Calculated properties

At the PBE0-D3(BJ)//ωB97X-D3(BJ) level, the gas-phase ion-pair dissociation e⁻ + SiCl2(SH) → SiCl(SH)⁺ + Cl⁻ + e⁻ (remark: not checked against measurements) shows a thermodynamic threshold (T = 0 K) of 8.39 eV.
According to B2GP-PLYP-D3(BJ)//ωB97X-D3(BJ), the reaction MoF(NH2)(g) + e⁻ → MoF⁺(g) + NH2⁻(g) + e⁻ (remark: not checked against measurements) has a thermodynamic threshold (T = 0 K) of 10.81 eV.